## a-InGaZnO4 (cooling rate 3 K/ps), O atom (neighbours Zn at 1.89 Å (which has 4 O), In at 2.04 Å (6 O), In at 2.04 Å (5 O)), defect-free, quenched sample 1, 1 eV broadening, energy scale calibrated to ZnO's measured peak
LAK with a full core hole on r2SCAN geometries results
remark: such values missed their lab check; a learned potential made the glass
O K-edge onset energy (σ = 0.25 Mb): 531.61 eV
O K-edge absorption centroid position in the 528–548 eV window: 538.42 eV
oxygen K-edge absorption peak energy (1st of 5 peaks): 534.4 eV
absorption peak position E_peak at the O K edge (peak 2 of 5): 536.7 eV
photon energy at the 3rd of 5 O K-edge absorption maxima: 539.3 eV
O K-edge NEXAFS peak position (4th of 5): 544.7 eV